Computed values

Compound & Case & Method & Remark & Result \\
\hline
short-circuited W(110)/Hf$_{0.5}$Zr$_{0.5}$O$_{2}$(001)/W(110) capacitor with a polar Pca2_1 film & 8 cation planes thick, ordered alloy, bcc W strained to fit the film, abrupt single-domain model, polarization counted from cubic fluorite, with Sr in place of all the outermost cations and 1 O removed for each outermost cation at its top interface, polarized toward the top interface, at the interface that the polarization points away from & r2SCAN+rVV10 & not checked against measurements; the film became distorted at an interface & interfacial O–W contact density (O in the film, W in the electrode) 18.9 per nm²; shortest O(film)–W(electrode) distance 2.06 Å; avg. contact length, film O to electrode W 2.17 Å; interfacial Hf–W contact density (Hf in the film, W in the electrode) 15.1 per nm²; shortest Hf(film)–W(electrode) distance 2.96 Å; avg. contact length, film Hf to electrode W 3.54 Å \\
short-circuited W(110)/ZrO$_{2}$(001)/W(110) capacitor with a polar Pca2_1 film & 8 cation planes thick, bcc W strained to fit the film, abrupt single-domain model, polarization counted from cubic fluorite, with 1/2 F added for each outermost cation at its top interface, polarized toward the top interface, at the interface that the polarization points toward & r2SCAN+rVV10 & not checked against measurements & interfacial O–W contact density (O in the film, W in the electrode) 10.0 per nm²; shortest O(film)–W(electrode) distance 1.97 Å; avg. contact length, film O to electrode W 2.11 Å; interfacial F–W contact density (F in the film, W in the electrode) 2.5 per nm²; shortest F(film)–W(electrode) distance 2.32 Å; avg. contact length, film F to electrode W 2.42 Å \\